Calculated properties

According to PBE0-D4//rev-vdW-DF2, the sublimation Ga2(C4H7O2)2(Et)4(s) → Ga2(C4H7O2)2(Et)4(g) (C4H7O2 has SMILES CC(=O)C(C)[O-]) (molecular crystal, SG P-1, 2 f.u./primitive cell, hypothetical packing from the Al analog, disordered structure modeled as ordered) (remark: the same calculation in rev-vdW-DF2 missed its lab check on differences between like compounds) has an electronic energy change on sublimation (no vibrational terms) of 122.6 kJ/mol, an estimated sublimation enthalpy ΔH_sub at 298 K (static ΔE_sub − 2RT) of 117.6 kJ/mol and a DFT-D4 dispersion term in the electronic sublimation energy of 122.5 kJ/mol.
At the rev-vdW-DF2 level, the sublimation 1/2 Nb2(C6H7P)4Cl8(s) → NbC12Cl4H14P2(g) (C6H7P has SMILES Pc1ccccc1) (molecular crystal, space group Pbca, 4 formula units per primitive cell) (remark: this method missed its lab check on differences between like compounds; this functional's sublimation energies depend on the pseudopotentials) shows an electronic energy change on sublimation (no vibrational terms) of 207.4 kJ/mol and an estimated sublimation enthalpy ΔH_sub at 298 K (static ΔE_sub − 2RT) of 202.4 kJ/mol.
According to r2SCAN+rVV10//rev-vdW-DF2, solid As4O6 (SMILES O1[As]2O[As]3O[As]1O[As](O2)O3) (molecular crystal, space group Fd-3m, 2 formula units per primitive cell) (remark: the same calculation in rev-vdW-DF2 missed its lab check on differences between like compounds) has an electronic energy change on sublimation (no vibrational terms) of 133.5 kJ/mol and a latent heat of sublimation at 298 K of 129.0 kJ/mol.
According to rev-vdW-DF2, solid Mo(C11H19N2)O2Cl (C11H19N2 has SMILES CC(C)(C)c1cc(C(C)(C)C)[n-]n1) (molecular crystal, space group Cc, 4 formula units per primitive cell) (remark: this method missed its lab check on differences between like compounds; this functional's sublimation energies depend on the pseudopotentials) has an electronic energy change on sublimation (no vibrational terms) of 112.3 kJ/mol, an estimated sublimation enthalpy ΔH_sub at 298 K (static ΔE_sub − 2RT) of 107.4 kJ/mol, an energy required to separate the crystal into isolated molecules frozen at their crystal geometry of 123.0 kJ/mol and a monomer relaxation energy E(optimized) − E(crystal geometry) of -10.6 kJ/mol.
According to PBE0-D4//rev-vdW-DF2, solid W(C5Me5)(CH2SiMe3)O2 (CH2SiMe3 has SMILES C[Si](C)(C)[CH2-]) (molecular crystal, space group Pnma, 4 formula units per primitive cell) (remark: the same calculation in rev-vdW-DF2 missed its lab check on differences between like compounds) has an electronic energy change on sublimation (no vibrational terms) of 115.0 kJ/mol, an estimated sublimation enthalpy ΔH_sub at 298 K (static ΔE_sub − 2RT) of 110.0 kJ/mol and a DFT-D4 dispersion term in the electronic sublimation energy of 117.3 kJ/mol.
At the rev-vdW-DF2 level, the sublimation Zn4(C5H9O)4(Et)4(s) → Zn4(C5H9O)4(Et)4(g) (C5H9O has SMILES [O-]C1CCCC1) (crystal type: molecular, space group: P21, formula units per primitive cell: 2) (remark: this method missed its lab check on differences between like compounds; this functional's sublimation energies depend on the pseudopotentials) shows an electronic energy change on sublimation (no vibrational terms) of 187.5 kJ/mol, an estimated sublimation enthalpy ΔH_sub at 298 K (static ΔE_sub − 2RT) of 182.5 kJ/mol, an energy required to separate the crystal into isolated molecules frozen at their crystal geometry of 198.2 kJ/mol and a monomer relaxation energy E(optimized) − E(crystal geometry) of -10.8 kJ/mol.
At the r2SCAN+rVV10//rev-vdW-DF2 level, solid Al(C8H19N2)Cl2 (C8H19N2 has SMILES CN(C)CC[N-]C(C)(C)C) (crystal type: molecular, space group: P21, formula units per primitive cell: 2) (remark: the same calculation in rev-vdW-DF2 missed its lab check on differences between like compounds) shows an electronic energy change on sublimation (no vibrational terms) of 115.0 kJ/mol and an estimated sublimation enthalpy ΔH_sub at 298 K (static ΔE_sub − 2RT) of 110.0 kJ/mol.
According to rev-vdW-DF2, solid Al(C14H26N3)(Et)2 (C14H26N3 has SMILES CC(C)(C)NCc1ccc(CNC(C)(C)C)[n-]1) (molecular crystal, space group P21/c, Z = 4 in the primitive cell) (remark: this method missed its lab check on differences between like compounds; the molecule's bonding changes as it leaves the crystal; this functional's sublimation energies depend on the pseudopotentials) has an electronic energy change on sublimation (no vibrational terms) of 150.0 kJ/mol, an estimated sublimation enthalpy ΔH_sub at 298 K (static ΔE_sub − 2RT) of 145.1 kJ/mol, an energy required to separate the crystal into isolated molecules frozen at their crystal geometry of 163.0 kJ/mol and a monomer relaxation energy E(optimized) − E(crystal geometry) of -13.0 kJ/mol.
According to PBE0-D4//rev-vdW-DF2, solid-state SiBr4 (molecular crystal, space group P21/c, Z = 4 in the primitive cell) (remark: the same calculation in rev-vdW-DF2 missed its lab check on differences between like compounds) has an electronic energy change on sublimation (no vibrational terms) of 69.3 kJ/mol, a latent heat of sublimation at 298 K of 64.5 kJ/mol and a DFT-D4 dispersion term in the electronic sublimation energy of 78.1 kJ/mol.
According to r2SCAN-D4//rev-vdW-DF2, the sublimation 1/2 Ti2(C3H9NSi)2(C5H4Me)2Cl2(s) → TiC9ClH16NSi(g) (C3H9NSi has SMILES C[Si](C)(C)[N-2]) (molecular crystal, space group P-421c, 4 formula units per primitive cell) (remark: the same calculation in rev-vdW-DF2 missed its lab check on differences between like compounds) has an electronic energy change on sublimation (no vibrational terms) of 267.1 kJ/mol and an estimated sublimation enthalpy ΔH_sub at 298 K (static ΔE_sub − 2RT) of 262.1 kJ/mol.
At the rev-vdW-DF2 level, the sublimation Zn2(C5H15N2Si)2(Et)2(s) → Zn2(C5H15N2Si)2(Et)2(g) (C5H15N2Si has SMILES CN(C)[N-][Si](C)(C)C) (molecular crystal, space group P-1, 1 formula unit per primitive cell, an ordered model of a disordered crystal) (remark: this method missed its lab check on differences between like compounds; this functional's sublimation energies depend on the pseudopotentials) shows an electronic energy change on sublimation (no vibrational terms) of 129.6 kJ/mol, an estimated sublimation enthalpy ΔH_sub at 298 K (static ΔE_sub − 2RT) of 124.6 kJ/mol, an energy required to separate the crystal into isolated molecules frozen at their crystal geometry of 132.3 kJ/mol and a monomer relaxation energy E(optimized) − E(crystal geometry) of -2.8 kJ/mol.
According to r2SCAN+rVV10//rev-vdW-DF2, solid Ga(C4H10NO)(Me)2 (C4H10NO has SMILES CNCCC[O-]) (crystal type: molecular, space group: P21, formula units per primitive cell: 2) (remark: the same calculation in rev-vdW-DF2 missed its lab check on differences between like compounds) has an electronic energy change on sublimation (no vibrational terms) of 121.4 kJ/mol and a latent heat of sublimation at 298 K of 116.3 kJ/mol.
At the PBE0-D4//rev-vdW-DF2 level, solid C20H40Cl2N4Si2 (SMILES CC(C)(C)N1C=CN(C(C)(C)C)[Si]1(Cl)[Si]1(Cl)N(C(C)(C)C)C=CN1C(C)(C)C) (molecular crystal, space group P21/c, Z = 4 in the primitive cell) (remark: the same calculation in rev-vdW-DF2 missed its lab check on differences between like compounds) shows an electronic energy change on sublimation (no vibrational terms) of 111.8 kJ/mol, an estimated sublimation enthalpy ΔH_sub at 298 K (static ΔE_sub − 2RT) of 106.9 kJ/mol and a DFT-D4 dispersion term in the electronic sublimation energy of 134.0 kJ/mol.
According to r2SCAN+rVV10//rev-vdW-DF2, solid C12H32N4Si (SMILES CC(C)N[Si](NC(C)C)(NC(C)C)NC(C)C) (molecular crystal, space group C2, 1 formula unit per primitive cell) (remark: the same calculation in rev-vdW-DF2 missed its lab check on differences between like compounds) has an electronic energy change on sublimation (no vibrational terms) of 138.5 kJ/mol and a latent heat of sublimation at 298 K of 132.7 kJ/mol.
According to r2SCAN-D4//rev-vdW-DF2, solid Sr(thd)2(thf)4 (molecular crystal, space group C2/c, Z = 2 in the primitive cell) (remark: the same calculation in rev-vdW-DF2 missed its lab check on differences between like compounds) has an electronic energy change on sublimation (no vibrational terms) of 175.3 kJ/mol, an estimated sublimation enthalpy ΔH_sub at 298 K (static ΔE_sub − 2RT) of 170.4 kJ/mol and a DFT-D4 dispersion term in the electronic sublimation energy of 127.4 kJ/mol.
According to r2SCAN-D4//rev-vdW-DF2, solid Fe(tmeda)(hfac)2 (molecular crystal, space group C2/c, Z = 2 in the primitive cell) (remark: the same calculation in rev-vdW-DF2 missed its lab check on differences between like compounds) has an electronic energy change on sublimation (no vibrational terms) of 120.6 kJ/mol, an estimated sublimation enthalpy ΔH_sub at 298 K (static ΔE_sub − 2RT) of 115.7 kJ/mol and a DFT-D4 dispersion term in the electronic sublimation energy of 71.6 kJ/mol.